RbK₂UBr₆ [R3]
functional: r2SCAN+U
volume magnetization μ0M: 0.084 T

K₂ThF₇ [C2/c]
functional: r2SCAN
volume magnetization μ0M: 0.075 T

Mn₂Pd₆B [P4/mmm]
functional: r2SCAN
volume magnetization μ0M: 0.84 T
spin polarization ratio at the Fermi level: 32 %

HfNi₁₅ [P4/mmm]
functional: r2SCAN
volume magnetization μ0M: 0.61 T
spin polarization ratio at the Fermi level: -68 %